Simulation summary

Formula & System & Theory & Remark & Result \\
\hline
pristine (100) face of TiN & ordered monolayer of the phosphonic acid C11H23O3P (R-PO(OH)2 → RPO3H* + ½ H2, R = undec-10-enyl), 4.48 molecules per square nanometre, with 2 in the computational cell & r2SCAN+rVV10 on rev-vdW-DF2 geometries & this kind of calculation missed its lab check; such changes were mostly too negative & ΔWF upon coating 0.86 eV \\
pristine (10-10) face of GaN & ordered monolayer of the carboxylic acid C12H24O3 (R-COOH → RCOO* + H*, R = 11-hydroxyundecyl, H* on a surface anion), 3.04 molecules per square nanometre, with 1 in the computational cell & BEEF-vdW on rev-vdW-DF2 geometries & this kind of calculation missed its lab check; such changes were mostly too negative & WF shift vs. uncoated substrate (flat-band vacuum-level step) -0.97 eV \\
bare Ta(110) surface & ordered monolayer of the thiol C18H38S (R-SH → RS* + ½ H2, R = octadecyl), 3.72 molecules per square nanometre, with 2 in the computational cell & rev-vdW-DF2 & this kind of calculation missed its lab check; such changes were mostly too negative & ΔWF upon coating -2.14 eV \\
bare tetragonal SrTiO3(001), TiO2-ended & ordered monolayer of the thiol C6H6S (R-SH → RS* + H*, R = phenyl, H* on a surface anion), 2.2 molecules per square nanometre, with 2 in the computational cell & optB88-vdW on rev-vdW-DF2 geometries & this kind of calculation missed its lab check; such changes were mostly too negative & WF shift vs. uncoated substrate (flat-band vacuum-level step) 0.38 eV \\
pristine (100) face of MgO & ordered monolayer of the thiol C18H38S (R-SH → RS* + H*, R = octadecyl, H* on a surface anion), 3.79 molecules per square nanometre, with 1 in the computational cell & optB88-vdW on rev-vdW-DF2 geometries & this kind of calculation missed its lab check; such changes were mostly too negative; protons moved, so the layer isn't quite the equation's product & WF shift vs. uncoated substrate (flat-band vacuum-level step) -0.97 eV \\
bare Cu(110) & ordered monolayer of the carboxylic acid C5H10O2 (R-COOH → RCOO* + ½ H2, R = butyl), 5.58 molecules per nm², 1 per cell & BEEF-vdW on rev-vdW-DF2 geometries & this kind of calculation missed its lab check; such changes were mostly too negative; a thicker slab binds a little more weakly & ΔWF upon coating 0.03 eV \\
bare Ni(111) surface & ordered monolayer of the thiol C18H38S (R-SH → RS* + ½ H2, R = octadecyl), 3.85 molecules per square nanometre, with 1 in the computational cell & BEEF-vdW on rev-vdW-DF2 geometries & this kind of calculation missed its lab check; such changes were mostly too negative & ΔWF upon coating -1.66 eV \\
bare Pt(111) surface & ordered monolayer of the phosphonic acid C12H24F3O3P (R-PO(OH)2 → RPO3H* + ½ H2, R = 12,12,12-trifluorododecyl), 4.28 molecules per square nanometre, with 2 in the computational cell & optB88-vdW on rev-vdW-DF2 geometries & this kind of calculation missed its lab check; such changes were mostly too negative; noisy by about 0.05 eV & ΔWF upon coating -0.16 eV \\
bare Ag(111) & ordered monolayer of C6H6O (R-OH → RO* + ½ H2, R = phenyl), 3.47 molecules per nm², 1 per cell & BEEF-vdW on rev-vdW-DF2 geometries & this kind of calculation missed its lab check; such changes were mostly too negative & ΔWF upon coating 0.15 eV \\
hydroxyl-terminated monoclinic HfO2(-111) (2.3 terminal + 2.3 bridging OH per nm²) & ordered monolayer of the silanetriol C18H40O3Si (O-H* + R-Si(OH)3 → O-Si(OH)2R* + H2O, R = octadecyl), 4.58 molecules per square nanometre, with 2 in the computational cell & rev-vdW-DF2 & this kind of calculation missed its lab check; such changes were mostly too negative; the silanes aren't cross-linked & WF shift vs. uncoated substrate (flat-band vacuum-level step) -0.07 eV \\
pristine (110) face of RuAl & ordered monolayer of the sulfonic acid C12H26O3S (R-SO3H → RSO3* + ½ H2, R = dodecyl), 3.19 molecules per square nanometre, with 2 in the computational cell & optB88-vdW on rev-vdW-DF2 geometries & this kind of calculation missed its lab check; r2SCAN+rVV10's magnetism here may be an artefact; such changes were mostly too negative; noisy by about 0.05 eV & ΔWF upon coating -0.83 eV \\
pristine (10-10) face of AlN & ordered monolayer of the carboxylic acid C8H8O2 (R-COOH → RCOO* + H*, R = benzyl, H* on a surface anion), 3.24 molecules per square nanometre, with 1 in the computational cell & optB88-vdW on rev-vdW-DF2 geometries & this kind of calculation missed its lab check; such changes were mostly too negative & WF shift vs. uncoated substrate (flat-band vacuum-level step) -1.35 eV \\
bare TiO2(110) in the rutile structure & ordered monolayer of the phosphonic acid C11H23O3P (R-PO(OH)2 → RPO3H* + H*, R = undec-10-enyl, H* on a surface anion), 3.49 molecules per square nanometre, with 2 in the computational cell & r2SCAN+rVV10 on rev-vdW-DF2 geometries & this kind of calculation missed its lab check; sensitive to the slab's thickness; such changes were mostly too negative; protons moved, so the layer isn't quite the equation's product & WF shift vs. uncoated substrate (flat-band vacuum-level step) -1.28 eV \\
bare W(110) surface & ordered monolayer of the carboxylic acid C12H22O2 (R-COOH → RCOO* + ½ H2, R = undec-10-enyl), 3.54 molecules per square nanometre, with 1 in the computational cell & rev-vdW-DF2 & this kind of calculation missed its lab check; such changes were mostly too negative; a carboxylate has bent over, and binds through its carbon too & ΔWF upon coating -0.90 eV \\
pristine α-Al2O3(1-102) & ordered monolayer of the thiol C18H38S (R-SH → RS* + H*, R = octadecyl, H* on a surface anion), 2.74 molecules per square nanometre, with 2 in the computational cell & BEEF-vdW on rev-vdW-DF2 geometries & this kind of calculation missed its lab check; such changes were mostly too negative & WF shift vs. uncoated substrate (flat-band vacuum-level step) 0.20 eV \\
OH-terminated 4H-SiC(0001), one OH per outermost Si atom & ordered monolayer of the aminosilane C15H33NSi (O-H* + R-SiMe2(NMe2) → O-SiMe2R* + HNMe2, R = undec-10-enyl), 2.04 molecules per square nanometre, with 1 in the computational cell & BEEF-vdW on rev-vdW-DF2 geometries & this kind of calculation missed its lab check; on the hexagonally stacked one of this polytype's two terraces; such changes were mostly too negative; the uncoated slab has two close forms, which differ in work function; the reference surface relaxed to a lower form & WF shift vs. uncoated substrate (flat-band vacuum-level step) -0.29 eV \\
bare NiAl(110) & ordered monolayer of the phosphonic acid C6H2F5O3P (R-PO(OH)2 → RPO3H* + ½ H2, R = pentafluorophenyl), 2.89 molecules per nm², 1 per cell & BEEF-vdW on rev-vdW-DF2 geometries & this kind of calculation missed its lab check; such changes were mostly too negative & ΔWF upon coating -0.33 eV \\
bare Nb(110) surface & ordered monolayer of the thiol C8H18S (R-SH → RS* + ½ H2, R = octyl), 5.21 molecules per square nanometre, with 2 in the computational cell & rev-vdW-DF2 & this kind of calculation missed its lab check; such changes were mostly too negative & ΔWF upon coating -2.33 eV \\
bare SnO2(110) in the rutile structure & ordered monolayer of the phosphonic acid C4H11O3P (R-PO(OH)2 → RPO3H* + H*, R = butyl, H* on a surface anion), 3.11 molecules per square nanometre, with 2 in the computational cell & BEEF-vdW on rev-vdW-DF2 geometries & this kind of calculation missed its lab check; sensitive to the slab's thickness; such changes were mostly too negative; a proton has passed between the heads, so the equation gives their average form & WF shift vs. uncoated substrate (flat-band vacuum-level step) -1.52 eV \\
bare Au(111) surface & ordered monolayer of C6H6O (R-OH → RO* + ½ H2, R = phenyl), 4.58 molecules per square nanometre, with 2 in the computational cell & BEEF-vdW on rev-vdW-DF2 geometries & this kind of calculation missed its lab check; such changes were mostly too negative; without the herringbone reconstruction & ΔWF upon coating -0.41 eV \\
pristine tetragonal W2N (001), isostructural with β-Mo2N & ordered monolayer of the thiol C10H5F17S (R-SH → RS* + ½ H2, R = 1H,1H,2H,2H-perfluorodecyl), 2.18 molecules per square nanometre, with 2 in the computational cell & optB88-vdW on rev-vdW-DF2 geometries & this kind of calculation missed its lab check; such changes were mostly too negative; noisy by about 0.05 eV & ΔWF upon coating -0.45 eV \\
clean monoclinic ZrO2(001) & ordered monolayer of the sulfonic acid C6H6O3S (R-SO3H → RSO3* + H*, R = phenyl, H* on a surface anion), 3.73 molecules per square nanometre, with 1 in the computational cell & optB88-vdW on rev-vdW-DF2 geometries & this kind of calculation missed its lab check; such changes were mostly too negative; the surface may rebuild to a lower form; includes a rearrangement of the surface & WF shift vs. uncoated substrate (flat-band vacuum-level step) -2.07 eV \\
bare β-Ga2O3(010) & ordered monolayer of the sulfonic acid C4H10O3S (R-SO3H → RSO3* + H*, R = butyl, H* on a surface anion), 4.37 molecules per nm², 3 per cell & rev-vdW-DF2 & this kind of calculation missed its lab check; such changes were mostly too negative & WF shift vs. uncoated substrate (flat-band vacuum-level step) -1.15 eV \\
bare Al(111) surface & ordered monolayer of the carboxylic acid C7H5F9O2 (R-COOH → RCOO* + ½ H2, R = 1H,1H,2H,2H-perfluorohexyl), 2.42 molecules per square nanometre, with 1 in the computational cell & rev-vdW-DF2 & this kind of calculation missed its lab check; such changes were mostly too negative; a thicker slab binds a little more weakly & ΔWF upon coating -0.77 eV \\
bare Ir(111) surface & ordered monolayer of the phosphonic acid C18H39O3P (R-PO(OH)2 → RPO3H* + ½ H2, R = octadecyl), 4.49 molecules per square nanometre, with 2 in the computational cell & BEEF-vdW on rev-vdW-DF2 geometries & this kind of calculation missed its lab check; such changes were mostly too negative; a proton has passed between the heads, so the equation gives their average form & ΔWF upon coating -2.27 eV \\
bare hexagonal La2O3(0001) & ordered monolayer of the thiol C10H5F17S (R-SH → RS* + H*, R = 1H,1H,2H,2H-perfluorodecyl, H* on a surface anion), 2.99 molecules per nm², 2 per cell & r2SCAN+rVV10 on rev-vdW-DF2 geometries & this kind of calculation missed its lab check; such changes were mostly too negative; includes a rearrangement of the surface & WF shift vs. uncoated substrate (flat-band vacuum-level step) 1.25 eV \\
bare Ti(0001) surface & ordered monolayer of the amine C8H19N (R-NH2 → RNH2*, R = octyl), 4.49 molecules per square nanometre, with 1 in the computational cell & rev-vdW-DF2 & this kind of calculation missed its lab check; r2SCAN+rVV10's magnetism here may be an artefact; such changes were mostly too negative; without spin, though the layer may be magnetic & ΔWF upon coating -2.71 eV \\
pristine (110) face of RuO2 & ordered monolayer of the amine C6H7N (R-NH2 → RNH2*, R = phenyl), 3.4 molecules per square nanometre, with 2 in the computational cell & r2SCAN+rVV10 on rev-vdW-DF2 geometries & this kind of calculation missed its lab check; r2SCAN+rVV10's magnetism here may be an artefact; such changes were mostly too negative; without spin, though the layer may be magnetic & ΔWF upon coating -1.71 eV \\
bare Co(0001) & ordered monolayer of the alcohol C12H26O (R-OH → RO* + ½ H2, R = dodecyl), 4.76 molecules per nm², 1 per cell & optB88-vdW on rev-vdW-DF2 geometries & this kind of calculation missed its lab check; such changes were mostly too negative; noisy by about 0.05 eV & ΔWF upon coating -2.08 eV \\